Simulation summary

amorphous In-Ga-Zn oxide (In:Ga:Zn = 2:1:3), Zn atom (bonded to 4 O; 2.40 Å from the defect) at interstitial H (charge -1; as a hydroxyl; nearest metals Zn at 2.4 Å, Zn at 2.5 Å, In at 2.6 Å, In at 2.6 Å and In at 2.7 Å) / DFT-r2SCAN (remark: not checked against measurements; a learned potential made the glass; metals trap two of the electrons, and in HSE06 such forms are almost never as stable as charge +1; includes a lasting rearrangement of the glass; without the cell's charged background, about 0.2 eV higher per unit of positive charge; with the core hole its sign may differ) / initial-state Zn 1s binding-energy shift (relative to its element's mean in the defect-free film): 0.43 eV / initial-state Zn 1s binding-energy shift (relative to the same atom without the defect): -0.10 eV
a-In–Ga–Zn–O with cation ratio In:Ga:Zn = 1:1:4, Zn atom (bonded to 4 O; 3.66 Å from the defect) at an O vacancy (charge 0; the missing O was bonded to 1 Ga and 2 Zn; nearest metals Zn at 1.5 Å, Ga at 1.6 Å, Zn at 1.8 Å, Zn at 3.4 Å and In at 3.6 Å) / DFT-r2SCAN (remark: not checked against measurements; a learned potential made the glass; with the core hole its sign may differ) / initial-state Zn 1s binding-energy shift (relative to its element's mean in the defect-free film): -0.39 eV / initial-state Zn 1s binding-energy shift (relative to the same atom without the defect): 0.01 eV
a-InGaZnO$_{4}$, Zn atom (bonded to 5 O; 3.75 Å from the defect) at interstitial H (charge -1; as a hydroxyl; nearest metals Zn at 2.3 Å, Zn at 2.5 Å, Ga at 2.6 Å, Zn at 2.6 Å and Ga at 2.7 Å) / DFT-r2SCAN (remark: not checked against measurements; a learned potential made the glass; metals trap two of the electrons, and in HSE06 such forms are almost never as stable as charge +1; without the cell's charged background, about 0.2 eV higher per unit of positive charge; with the core hole its sign may differ) / initial-state Zn 1s binding-energy shift (relative to its element's mean in the defect-free film): -0.31 eV / initial-state Zn 1s binding-energy shift (relative to the same atom without the defect): -0.17 eV
a-In-Zn-O (cation ratio In:Zn = 1:3), Zn atom (bonded to 4 O; 2.66 Å from the defect) at interstitial H (charge +1; as a hydroxyl; nearest metals Zn at 2.3 Å, In at 2.5 Å, Zn at 2.7 Å, Zn at 2.7 Å and Zn at 2.8 Å) / DFT-r2SCAN (remark: not checked against measurements; a learned potential made the glass; includes a lasting rearrangement of the glass; without the cell's charged background, about 0.2 eV higher per unit of positive charge; with the core hole its sign may differ) / initial-state Zn 1s binding-energy shift (relative to its element's mean in the defect-free film): -0.37 eV / initial-state Zn 1s binding-energy shift (relative to the same atom without the defect): -0.05 eV
a-Ga-Zn-O (cation ratio Ga:Zn = 1:2), Zn atom (bonded to 4 O; 3.98 Å from the defect) at interstitial H (charge -1; as a hydroxyl; nearest metals Ga at 2.3 Å, Zn at 2.4 Å, Ga at 2.7 Å, Ga at 2.8 Å and Zn at 2.9 Å) / DFT-r2SCAN (remark: not checked against measurements; a learned potential made the glass; metals trap two of the electrons, and in HSE06 such forms are almost never as stable as charge +1; without the cell's charged background, about 0.2 eV higher per unit of positive charge; with the core hole its sign may differ) / initial-state Zn 1s binding-energy shift (relative to its element's mean in the defect-free film): -0.43 eV / initial-state Zn 1s binding-energy shift (relative to the same atom without the defect): -0.03 eV
a-In–Ga–Zn–O with cation ratio In:Ga:Zn = 2:1:1, Zn atom (bonded to 4 O; 3.83 Å from the defect) at interstitial H (charge -1; as H on metal; nearest metals Zn at 1.6 Å, In at 2.0 Å, In at 2.4 Å, Zn at 2.8 Å and Ga at 3.7 Å) / DFT-r2SCAN (remark: not checked against measurements; a learned potential made the glass; usually not the lowest form at this charge; includes a lasting rearrangement of the glass; without the cell's charged background, about 0.2 eV higher per unit of positive charge; with the core hole its sign may differ) / initial-state Zn 1s binding-energy shift (relative to its element's mean in the defect-free film): -0.17 eV / initial-state Zn 1s binding-energy shift (relative to the same atom without the defect): 0.06 eV
a-Ga-Zn-O (cation ratio Ga:Zn = 1:5), Zn atom (bonded to 4 O; to 3 O without the defect; 3.78 Å from the defect) at an O vacancy (charge 0; the missing O was bonded to 4 Zn; nearest metals Zn at 1.5 Å, Zn at 1.6 Å, Zn at 2.3 Å, Zn at 2.4 Å and Zn at 3.6 Å) / DFT-r2SCAN (remark: not checked against measurements; a learned potential made the glass; with the core hole its sign may differ) / initial-state Zn 1s binding-energy shift (relative to its element's mean in the defect-free film): 0.39 eV / initial-state Zn 1s binding-energy shift (relative to the same atom without the defect): -0.15 eV
a-In–Ga–Zn–O with cation ratio In:Ga:Zn = 3:1:1, Zn atom (bonded to 4 O; 3.27 Å from the defect) at an O vacancy holding two H (charge 0; as two H on metals; the missing O was bonded to 3 In and 1 Ga; nearest metals Ga at 1.8 Å, In at 2.3 Å, In at 2.7 Å, In at 2.7 Å and In at 3.4 Å) / DFT-r2SCAN (remark: not checked against measurements; a learned potential made the glass; with the core hole its sign may differ) / initial-state Zn 1s binding-energy shift (relative to its element's mean in the defect-free film): -0.04 eV / initial-state Zn 1s binding-energy shift (relative to the same atom without the defect): 0.08 eV
a-In–Ga–Zn–O with cation ratio In:Ga:Zn = 1:3:2, Zn atom (bonded to 4 O and 1 H; to 4 O without the defect; 1.82 Å from the defect) at an O vacancy holding two H (charge +2; as one H on metal and a hydroxyl; the missing O was bonded to 2 Ga and 1 Zn; nearest metals Ga at 1.7 Å, Zn at 1.9 Å, Ga at 2.5 Å, Ga at 3.1 Å and In at 3.5 Å) / DFT-r2SCAN (remark: not checked against measurements; a learned potential made the glass; without the cell's charged background, about 0.2 eV higher per unit of positive charge; with the core hole its sign may differ) / initial-state Zn 1s binding-energy shift (relative to its element's mean in the defect-free film): 0.21 eV / initial-state Zn 1s binding-energy shift (relative to the same atom without the defect): 0.15 eV
amorphous In-Ga-Zn oxide (In:Ga:Zn = 2:1:2), Zn atom (bonded to 4 O; 3.07 Å from the defect) at an O vacancy holding two H (charge 0; as two H on metals; the missing O was bonded to 2 In and 2 Zn; nearest metals In at 2.2 Å, In at 2.2 Å, Zn at 2.6 Å, Zn at 3.1 Å and In at 3.7 Å) / DFT-r2SCAN (remark: not checked against measurements; a learned potential made the glass; with the core hole its sign may differ) / initial-state Zn 1s binding-energy shift (relative to its element's mean in the defect-free film): 0.12 eV / initial-state Zn 1s binding-energy shift (relative to the same atom without the defect): 0.26 eV
amorphous In-Zn oxide (In:Zn = 1:2), Zn atom (bonded to 4 O; 3.63 Å from the defect) at an O vacancy holding one H (charge -1; as H on metal; the missing O was bonded to 2 In and 2 Zn; nearest metals Zn at 1.9 Å, Zn at 2.0 Å, In at 2.2 Å, In at 2.4 Å and Zn at 3.3 Å) / DFT-r2SCAN (remark: not checked against measurements; a learned potential made the glass; it may ionize in a larger cell; metals trap two of the electrons, and in HSE06 such forms are almost never as stable as charge +1; without the cell's charged background, about 0.2 eV higher per unit of positive charge; with the core hole its sign may differ) / initial-state Zn 1s binding-energy shift (relative to its element's mean in the defect-free film): 0.03 eV / initial-state Zn 1s binding-energy shift (relative to the same atom without the defect): 0.06 eV
a-In–Ga–Zn–O with cation ratio In:Ga:Zn = 2:2:1, Zn atom (bonded to 4 O; 3.21 Å from the defect) at interstitial H (charge -1; as H on metal; nearest metals In at 1.7 Å, Ga at 2.5 Å, Ga at 2.6 Å, Zn at 3.2 Å and Ga at 3.3 Å) / DFT-r2SCAN (remark: not checked against measurements; a learned potential made the glass; usually not the lowest form at this charge; includes a lasting rearrangement of the glass; without the cell's charged background, about 0.2 eV higher per unit of positive charge; with the core hole its sign may differ) / initial-state Zn 1s binding-energy shift (relative to its element's mean in the defect-free film): 0.16 eV / initial-state Zn 1s binding-energy shift (relative to the same atom without the defect): 0.01 eV
a-In-Zn-O (cation ratio In:Zn = 1:1), Zn atom (bonded to 4 O; 3.44 Å from the defect) at interstitial H (charge -1; as a hydroxyl; nearest metals Zn at 2.2 Å, Zn at 2.4 Å, In at 2.6 Å, In at 2.6 Å and In at 2.7 Å) / DFT-r2SCAN (remark: not checked against measurements; a learned potential made the glass; metals trap two of the electrons, and in HSE06 such forms are almost never as stable as charge +1; includes a lasting rearrangement of the glass; without the cell's charged background, about 0.2 eV higher per unit of positive charge; with the core hole its sign may differ) / initial-state Zn 1s binding-energy shift (relative to its element's mean in the defect-free film): -0.21 eV / initial-state Zn 1s binding-energy shift (relative to the same atom without the defect): 0.00 eV
a-In–Ga–Zn–O with cation ratio In:Ga:Zn = 4:2:3, Zn atom (neighbours O at 1.92, 2.01, 2.05, 2.12 and 2.32 Å; nearest metal Zn at 3.03 Å; 2.64 Å from the defect) at interstitial H (charge +1; as a hydroxyl; nearest metals Zn at 2.3 Å, Zn at 2.6 Å, Zn at 2.7 Å, In at 2.8 Å and In at 2.8 Å) / DFT-r2SCAN (remark: not checked against measurements; a learned potential made the glass; without the cell's charged background, about 0.2 eV higher per unit of positive charge; with the core hole its sign may differ) / initial-state Zn 1s binding-energy shift (relative to its element's mean in the defect-free film): -0.01 eV / initial-state Zn 1s binding-energy shift (relative to the same atom without the defect): 0.48 eV
a-In-Zn-O (cation ratio In:Zn = 1:5), Zn atom (bonded to 5 O; 2.51 Å from the defect) at interstitial H (charge +1; as a hydroxyl; nearest metals Zn at 2.4 Å, Zn at 2.5 Å, Zn at 2.6 Å, Zn at 2.6 Å and Zn at 2.7 Å) / DFT-r2SCAN (remark: not checked against measurements; a learned potential made the glass; includes a lasting rearrangement of the glass; without the cell's charged background, about 0.2 eV higher per unit of positive charge; with the core hole its sign may differ) / initial-state Zn 1s binding-energy shift (relative to its element's mean in the defect-free film): -0.21 eV / initial-state Zn 1s binding-energy shift (relative to the same atom without the defect): 0.03 eV
amorphous Ga-Zn oxide (Ga:Zn = 5:1), Zn atom (bonded to 4 O; 3.50 Å from the defect) at interstitial H (charge -1; as H on metal; nearest metals Ga at 1.6 Å, Ga at 2.5 Å, Ga at 2.8 Å, Ga at 3.0 Å and Ga at 3.3 Å) / DFT-r2SCAN (remark: not checked against measurements; a learned potential made the glass; usually not the lowest form at this charge; without the cell's charged background, about 0.2 eV higher per unit of positive charge; with the core hole its sign may differ) / initial-state Zn 1s binding-energy shift (relative to its element's mean in the defect-free film): -0.60 eV / initial-state Zn 1s binding-energy shift (relative to the same atom without the defect): -0.30 eV